DFT results

r2SCAN meta-GGA predicts that Lu2CoGe6 (C2/m) has an enthalpy of formation of -0.47 eV atom⁻¹.